{"formula": "ZrNbMn₄", "sg": "F4̄3m, No. 216", "xc": "PBEsol", "maximum atomic magnetic moment μ_max [Bohr magnetons]": 0.75, "magnetisation μ0M [T]": 0.41, "absolute value of the spin polarization at EF [%]": 12, "min(E_non-FM) − EFM [meV per magnetic atom]": 14}
{"formula": "TaNb3Mn8Sn4", "sg": "Pm-3m", "case": "double counting: fixed, bands: r2scan, kelvin: 600", "xc": "r2SCAN+DMFT at 600 K with a fixed double counting", "magnetic-ion share of the DMFT DOS at the gap edge where that share is smaller (0 if gapless or if a wide band sets the gap) [%]": 0.00}
{"formula": "molybdenum(III) fluoride (MoF₃)", "sg": "Pm3̄m, No. 221", "xc": "r2SCAN+U", "B0 [GPa]": 102}
{"formula": "LiAlSiSe₄", "sg": "I4̄, No. 82", "xc": "HSEsol", "cell volume per atom [Å3/atom]": 24.1}